{"formula": "Au3 C6 Cs2 N6 Na1", "sg": "No. 194", "xc": "r2SCAN", "valence-band hole effective mass within the ab plane [m_0]": 1.0}
{"formula": "Cu3P4S3I3", "sg": "Pnma", "xc": "r2SCAN+rVV10", "hole effective mass along the a axis [m_0]": 0.87, "effective hole mass parallel to b [m_0]": 1.3, "c-axis hole mass mh,c [m_0]": 1.6}
{"formula": "O8 P2 Pb1 Sn1", "sg": "No. 14", "xc": "r2SCAN", "hole effective mass at 3° from the c axis [m_0]": 1.9, "effective hole mass parallel to b [m_0]": 8.3, "effective mass of holes at 3° to the bc-plane normal [m_0]": 16}
{"formula": "Ba2 Cu3 O6 Tm1", "sg": "No. 123", "xc": "r2SCAN", "valence-band hole effective mass within the ab plane [m_0]": 2.1}
{"formula": "C₄H₆BF₄LiO₂", "sg": "No. 19", "xc": "r2SCAN+rVV10", "hole effective mass along the a axis [m_0]": 50}
{"formula": "O12 Ru2 Sr6 Zn1", "sg": "No. 12", "xc": "r2SCAN", "effective hole mass parallel to b [m_0]": 2.5, "hole eff. mass (15° from [101̄]) [m_0]": 3.2, "hole eff. mass (32° from [101]) [m_0]": 6.6}
{"formula": "Cl6 Li1 Rb1 Se1", "sg": "No. 149", "xc": "r2SCAN+rVV10", "valence-band hole effective mass within the ab plane [m_0]": 17, "c-axis hole mass mh,c [m_0]": 36}
{"formula": "KHfO(AsO4)", "sg": "C2/c", "xc": "r2SCAN", "c-axis hole mass mh,c [m_0]": 0.28}
{"formula": "Cs1 Hf1 Na1 Se3", "sg": "No. 63", "xc": "r2SCAN+rVV10", "c-axis hole mass mh,c [m_0]": 0.54, "effective hole mass parallel to b [m_0]": 1.3, "hole effective mass along the a axis [m_0]": 11}
{"formula": "Ce1 Cu1 Se3 Tl1", "sg": "No. 63", "xc": "r2SCAN+rVV10", "hole effective mass along the a axis [m_0]": 1.2, "effective hole mass parallel to b [m_0]": 1.8, "c-axis hole mass mh,c [m_0]": 5.2}
{"formula": "Cl2 Cu1 I2 Rb2", "sg": "No. 64", "xc": "r2SCAN+rVV10", "effective hole mass parallel to b [m_0]": 3.3, "c-axis hole mass mh,c [m_0]": 3.4, "hole effective mass along the a axis [m_0]": 7.4}
{"formula": "Ag1 Cr1 S4 Zr1", "sg": "No. 3", "xc": "r2SCAN", "hole effective mass at 20° from the c axis [m_0]": 0.53, "effective mass of holes at 20° to the bc-plane normal [m_0]": 0.63, "effective hole mass parallel to b [m_0]": 2.3}
{"formula": "Cs2 F7 Mn2 Rb1", "sg": "No. 139", "xc": "r2SCAN+U", "valence-band hole effective mass within the ab plane [m_0]": 28}
{"formula": "Cd1 K2 Np1 S4", "sg": "No. 10", "xc": "r2SCAN+rVV10", "effective hole mass parallel to b [m_0]": 0.91, "hole effective mass along the a axis [m_0]": 1.5, "hole effective mass perpendicular to the ab plane [m_0]": 38}
{"formula": "C₁₀H₁₆AgF₆N₄P", "sg": "No. 15", "xc": "r2SCAN+rVV10", "c-axis hole mass mh,c [m_0]": 0.41}
{"formula": "magnesium tellurite (MgTeO₃)", "sg": "No. 62", "xc": "r2SCAN", "c-axis hole mass mh,c [m_0]": 1.8, "hole effective mass along the a axis [m_0]": 3.8, "effective hole mass parallel to b [m_0]": 7.6}
{"formula": "Bi1 Dy1 Na2 S4", "sg": "No. 10", "xc": "r2SCAN", "mh at 6° to [100] [m_0]": 0.30, "effective hole mass parallel to b [m_0]": 1.6, "hole effective mass at 6° from the normal to the ab plane [m_0]": 1.7}
{"formula": "Gd1 O8 P2 Rb3", "sg": "No. 164", "xc": "r2SCAN", "valence-band hole effective mass within the ab plane [m_0]": 7.7, "c-axis hole mass mh,c [m_0]": 3.9}
{"formula": "Ca1 O7 V5", "sg": "No. 11", "xc": "r2SCAN+U", "m*h (∥ [101̄]) [m_0]": 4.8, "effective hole mass parallel to b [m_0]": 39}
{"formula": "wurtzite MgTe", "sg": "P63mc", "xc": "r2SCAN+rVV10", "valence-band hole effective mass within the ab plane [m_0]": 1.6, "c-axis hole mass mh,c [m_0]": 1.2}
{"formula": "H4 Hg1 O6 Te1", "sg": "No. 33", "xc": "r2SCAN+rVV10", "effective hole mass parallel to b [m_0]": 2.9, "c-axis hole mass mh,c [m_0]": 6.7, "hole effective mass along the a axis [m_0]": 17}
{"formula": "Ce1 Cl6 Cs1 Li1", "sg": "No. 163", "xc": "r2SCAN+rVV10", "valence-band hole effective mass within the ab plane [m_0]": 15, "c-axis hole mass mh,c [m_0]": 18}
{"formula": "Se5 Y2 Zr1", "sg": "No. 63", "xc": "r2SCAN+rVV10", "c-axis hole mass mh,c [m_0]": 0.23, "effective hole mass parallel to b [m_0]": 1.1, "hole effective mass along the a axis [m_0]": 3.7}
{"formula": "C₁₂H₁₂N₂O₈S", "sg": "No. 2", "xc": "r2SCAN+rVV10", "hole effective mass at 7° from the c axis [m_0]": 48}
{"formula": "Ba2 O8 Sr1 V2", "sg": "No. 160", "xc": "r2SCAN", "valence-band hole effective mass within the ab plane [m_0]": 6.4, "c-axis hole mass mh,c [m_0]": 2.3}
{"formula": "ZFO (ZnFe₂O₄)", "sg": "No. 160", "xc": "r2SCAN+U", "valence-band hole effective mass within the ab plane [m_0]": 3.8, "c-axis hole mass mh,c [m_0]": 5.5}
{"formula": "Fe1 H4 Rb1", "sg": "No. 12", "xc": "r2SCAN", "c-axis hole mass mh,c [m_0]": 1.9}
{"formula": "Al2 Na2 S6 Zr1", "sg": "No. 12", "xc": "r2SCAN", "hole effective mass along the a axis [m_0]": 0.35, "effective hole mass parallel to b [m_0]": 1.0, "hole effective mass perpendicular to the ab plane [m_0]": 32}
{"formula": "NdUBr6", "sg": "Amm2", "xc": "r2SCAN+rVV10", "effective hole mass parallel to b [m_0]": 0.70}
{"formula": "As1 Cu2 O5", "sg": "No. 63", "xc": "r2SCAN", "c-axis hole mass mh,c [m_0]": 3.7, "effective hole mass parallel to b [m_0]": 10, "hole effective mass along the a axis [m_0]": 23}
{"formula": "Mg3 O4 Rb2", "sg": "No. 15", "xc": "r2SCAN", "effective hole mass parallel to b [m_0]": 4.1, "c-axis hole mass mh,c [m_0]": 10, "mh* normal to the bc plane [m_0]": 40}
{"formula": "Ni1 O24 P6 Ti4", "sg": "No. 148", "xc": "r2SCAN+U", "valence-band hole effective mass within the ab plane [m_0]": 1.5, "c-axis hole mass mh,c [m_0]": 21}